Computed values

According to HSE06, the Te_Ga defect in Ga₂TeSe₂ (I4₁md, no. 109) (remark: From another starting structure this defect rearranged the whole cell, so a lower form exists, its energies are upper limits, and its levels may be wrong) has a transition level above valence band (-1/-3) of 1.90 eV and a transition level below conduction band (-1/-3) of 0.62 eV.
According to HSE06, the P_Se defect in α-As₂Se₃ (site 4e at 0.13 0.62 0.6) (remark: further charges may be stable) has a transition level above valence band (+1/-1) of 0.99 eV and a transition level below conduction band (+1/-1) of 1.09 eV.